First-principles data

- Sn8S3Se3Te2 [Pm]: rev-vdW-DF2 mean distance from the Sn site to its first shell of neighbours 2.795 Å
- HfSnO4 [Cm]: r2SCAN mean distance from the Sn site to its first shell of neighbours 2.060 Å
- Sn3CGe2 [Cm]: PBEsol (remark: doubtful: the result may have an error that comes from the set-up or the analysis) mean distance from the Sn site to its first shell of neighbours 2.385 Å
- Ba2Sn2N3F3 [Cm]: PBE mean distance from the Sn site to its first shell of neighbours 2.150 Å
- Sn4SSe2Te [Pm]: r²SCAN+rVV10 mean distance from the Sn site to its first shell of neighbours 2.760 Å
- Sn2SiC3 [Cm]: PBEsol mean distance from the Sn site to its first shell of neighbours 2.567 Å
- GeCSn6 [Cm]: r2SCAN mean distance from the Sn site to its first shell of neighbours 2.740 Å
- Sn9C [Cm]: PBEsol mean distance from the Sn site to its first shell of neighbours 2.746 Å
- Sn2CGe [Cm]: PBE mean distance from the Sn site to its first shell of neighbours 2.367 Å
- Sn3N2P2 [P21/m]: PBEsol mean distance from the Sn site to its first shell of neighbours 2.137 Å
- NaHSn2O5 [Cm]: PBE mean distance from the Sn site to its first shell of neighbours 2.107 Å
- Sn2SiGe3N8 [Cm]: PBEsol mean distance from the Sn site to its first shell of neighbours 2.084 Å